Computed values

## Si(111), with one H on each top Si atom, ordered monolayer of the alkene C10H20 (Si-H* + R-CH=CH2 → Si-CH2CH2R*, R = octyl), 3.13 molecules per nm², 2 per cell
BEEF-vdW on rev-vdW-DF2 geometries results
remark: this kind of calculation missed its lab check; such changes were mostly too negative
surface-dipole contribution to the work function change on coating (vacuum-level step, no band bending): -0.68 eV

## alpha-quartz GeO2 [P3121], As on O's site
DD-RSH-CAM results
remark: this method missed its lab check
most positive thermodynamically stable charge state: 5 e
lowest stable charge state q: -1 e

## gas-phase dissociative electron attachment e⁻ + SnHMe3 → SnMe3⁻ + H
PBE0-D3(BJ)//ωB97X-D3(BJ) results
remark: not checked against measurements
thermochemical threshold at 0 K: 1.65 eV

## reaction [Co(C2H3N3)(H2O)5]²⁺ ⇌ [Co(C2H2N3)(H2O)5]⁺ + H⁺ in aqueous solution, ligand, in any protonation state: 1,2,4-triazole
ωB97M-V/SMD//B3LYP-D4 with no outer waters and a literature proton hydration energy results
remark: this method missed its lab check; the method's mean absolute error on like measurements is 4.1 log units
acid dissociation exponent at 25 °C: 6.0
standard-state reaction Gibbs free energy (25 °C): 34.1 kJ mol⁻¹

## O vacancy near the interface of the (001) face of monoclinic HfO2 on amorphous SiO2, 1.9 Å into the amorphous SiO2 from interface 2, at a site bonded to 2 Si
r2SCAN results
remark: one site in one model; a nearby site is lower; a lower state of another sort isn't counted; the same calculation in HSE06 missed its lab check
spacing of the (q/q−1) and (q+1/q) charge transition levels, U_eff = ε(q/q−1) − ε(q+1/q), at q = +1: -2.57 eV

## tetragonal-phase (P4mm) PbTiO3(001) with SrO-terminated SrRuO3(001) top and bottom contacts shorted together, 17 cation planes thick, ending in TiO2, cubic perovskite SrRuO3 strained to fit the film, abrupt single-domain model, with Zr in place of all the outermost cations at its top interface
r2SCAN+rVV10 results
remark: not checked against measurements; sensitive to spin; a band edge is near the Fermi level in r2SCAN+rVV10, so carriers may spill into the film; carriers spilled into the film in r2SCAN+rVV10, so barriers and fields reflect a pinned band edge, not the interface; such voltages were far off in lab checks, mostly with the wrong sign
built-in potential at zero displacement field (top minus bottom electron barrier): -0.14 V

## GaN (wurtzite), Mg content 16.7% and Si content 16.7% of cation sites, stress-free, one quasi-random Ga32Mg8Si8N48 cell, single domain
LDA results
remark: not checked against measurements
C11: 343 GPa
C12: 133 GPa
C13: 102 GPa
C33: 362 GPa
C44: 92 GPa

## gaseous Al(CH3CH(CH3)O)(C2H5)2
PBE0-D3(BJ) results
Al–C distance, centre to ligand: 1.954 Å
Al–O distance, centre to ligand: 1.697 Å
q(Al) from IAO population analysis, central atom: 1.22 e
QTAIM charge on the central Al atom: 2.34 e

## single-silanol-terminated (101) surface of α-cristobalite SiO2 with a hydroxyl density of 4.9 nm⁻², etch step (*O)2Si(OH)2 + HF(g) → (*O)SiF(OH)2 + *OH (HF breaking the Si-O back bond; once the site has reacted with 1 H2O), 1.63 nm² cell
r2SCAN+rVV10 results
change in surface-normal dipole per cell with products adsorbed vs. the pre-reaction surface (outward positive): 0.50 e Å

## TiN(001)/m-ZrO2(010)/TiN(001) stack with 5.5 extra O atoms per nm², Ti atom (bonded to 3 O at 1.88 to 2.54 Å and 4 N at 1.97 to 2.38 Å; 2.4 Å from the defect's centre; in the electrode's outer plane) at an N vacancy (in the electrode's outer plane) in a stack
PBEsol ΔSCF on r2SCAN geometries results
remark: atoms' shifts narrowly missed their lab check; one small model of the interface; includes a wider rearrangement of the stack; atoms move off their sites
XPS binding-energy shift of Ti 2p from the same atom's defect-free value: -0.01 eV
Ti 2p initial-state shift referenced to the same atom without the defect: 0.26 eV
final-state term of ΔEB(Ti 2p) relative to the same atom in the defect-free model: -0.27 eV

## anatase (TiO2), Fe substituting for Ti, charge +1, spin 3/2, about D2d symmetry, nucleus: O with 1 Fe at 1.86 Å and 2 Ti at 2.01 to 2.02 Å, 1.86 Å from the atom with the most spin, mean of 4 alike
HSE06 results
remark: a lower, rearranged state exists
¹⁷O A-tensor eigenvalue of smallest magnitude: 5.47 MHz
principal component of A(¹⁷O) with the second-largest magnitude: -8.14 MHz
¹⁷O HFC principal value Aii (greatest in magnitude): -11.6 MHz
core-polarisation term of the isotropic ¹⁷O HFCC: 0.64 MHz

## dissociation of adsorbed CF2O into adsorbed CFO and F on Co(0001)
rev-vdW-DF2 results
remark: this method missed its lab check
activation barrier relative to the adsorbed reactant: 0.07 eV
transition-state energy relative to the gas-phase reactant: -0.44 eV